ωB97X-D3(BJ) run on metathesis reaction SnHCl + AlH3 → SnH2 + AlH2Cl in the gas phase finished: r(Sn–H) for the bond formed in the first product = 1.76 angstrom, MBO of the newly formed Sn–H bond in product 1 = 0.97, Hirshfeld partial charge on the Sn atom of the first product = 0.28 e, length of the newly formed Al–Cl bond in the second product = 2.10 angstrom, Mayer bond order (MBO) of the newly formed Al–Cl bond in the second product = 1.18, Hirshfeld charge at the Al center of the second product = 0.52 e
ωB97X-D3(BJ) run on the gas-phase ligand exchange Sn(CH3)4 + GeH4 → SnH(CH3)3 + GeH3CH3 finished: r(Sn–H) for the bond formed in the first product = 1.72 angstrom, MBO of the newly formed Sn–H bond in product 1 = 0.93, Hirshfeld partial charge on the Sn atom of the first product = 0.47 e, length of the newly formed Ge–C bond in the second product = 1.95 angstrom, Mayer bond order (MBO) of the newly formed Ge–C bond in the second product = 1.06, Hirshfeld charge at the Ge center of the second product = 0.28 e